Crystal & Symmetry & Method & Remark & Result & observed \\
\hline
monoclinic lithium triniobate (LiNb$_{3}$O$_{8}$) & Cm, no. 8 & DFT (r2SCAN) & - & static permittivity 29 & LiNb3O8 (P21/c): static permittivity = 34 \\
Ba2MgP2 & Cmc21 & PET-MAD-S 1.6+D3(BJ) (machine-learned potential) & - & bulk modulus 41 GPa & - \\
orthorhombic Cd$_{3}$STe$_{2}$ & Imm2, no. 44 & PET-OMAD-S+D3(BJ) (machine-learned potential) & without LO-TO splitting & top optical phonon 280 cm-1 & - \\
cubic SnCuZr$_{6}$ & Pm$\bar{3}$, no. 200 & PET-OMat-S (machine-learned potential) & - & bulk modulus 100 GPa & - \\